DFT results

Crystal & Symmetry & System & experiment & Theory & Result \\
\hline
NbPO₄ & C2/c, monoclinic & - & - & r2SCAN & density ρ 4.70 g cm⁻³; cohesive energy (E_coh) 5.80 eV atom⁻¹ \\
Cd₅OS₄ & I4̄m2, tetragonal & - & - & r2SCAN+rVV10 & density ρ 5.14 g cm⁻³; signed distance to the hull of all other phases (positive above) 53 meV atom⁻¹; cohesive energy (E_coh) 3.02 eV atom⁻¹ \\
Hf₅Ge₃ & P6₃/mcm, hexagonal & - & - & r2SCAN & density ρ 12.15 g cm⁻³; signed distance to the hull of all other phases (positive above) 8 meV atom⁻¹; cohesive energy (E_coh) 6.17 eV atom⁻¹; total DOS at the Fermi energy 0.37 per eV per atom \\
CoIn₁₆Si₁₅O₄₈ & P312, trigonal & - & - & HSE06 & density ρ 4.80 g cm⁻³; signed distance to the hull of all other phases (positive above) 102 meV atom⁻¹ \\
W3NiB3 & Cmcm & - & - & r2SCAN & density ρ 14.85 g cm⁻³; signed distance to the hull of all other phases (positive above) -8 meV atom⁻¹; cohesive energy (E_coh) 7.17 eV atom⁻¹; total DOS at the Fermi energy 0.28 per eV per atom \\
Na₂In₂GeSe₆ & Cc, monoclinic & - & density = 4.38 g/cm³ (monoclinic, calculated from X-ray cell) & r2SCAN+rVV10 & density ρ 4.38 g cm⁻³; signed distance to the hull of all other phases (positive above) -5 meV atom⁻¹; cohesive energy (E_coh) 3.35 eV atom⁻¹ \\
Ni2HfSb & P63/mmc & - & - & r2SCAN & density ρ 11.11 g cm⁻³; signed distance to the hull of all other phases (positive above) 327 meV atom⁻¹; cohesive energy (E_coh) 4.82 eV atom⁻¹; total DOS at the Fermi energy 0.44 per eV per atom \\
MgSn₂O₅ & Cmcm, orthorhombic & - & - & r2SCAN & density ρ 5.46 g cm⁻³; signed distance to the hull of all other phases (positive above) 57 meV atom⁻¹; cohesive energy (E_coh) 4.90 eV atom⁻¹ \\
Ni₃₁In & I4/mmm, tetragonal & - & - & r2SCAN & density ρ 9.30 g cm⁻³; signed distance to the hull of all other phases (positive above) 27 meV atom⁻¹; cohesive energy (E_coh) 4.57 eV atom⁻¹; total DOS at the Fermi energy 1.25 per eV per atom \\
MgCdZn₂Te₄ & I4̄2m, tetragonal & - & - & r2SCAN & density ρ 5.13 g cm⁻³; signed distance to the hull of all other phases (positive above) 16 meV atom⁻¹; cohesive energy (E_coh) 2.53 eV atom⁻¹ \\
RuGa₁₅Si₈Te₈ & C2, monoclinic & - & - & r2SCAN+rVV10 & density ρ 4.92 g cm⁻³; signed distance to the hull of all other phases (positive above) 135 meV atom⁻¹; cohesive energy (E_coh) 3.59 eV atom⁻¹; total DOS at the Fermi energy 0.06 per eV per atom \\
Nb₁₆C & P4/mmm, tetragonal & nonmagnetic calculation & - & r2SCAN & density ρ 8.36 g cm⁻³; cohesive energy (E_coh) 6.54 eV atom⁻¹; total DOS at the Fermi energy 1.218 per eV per atom \\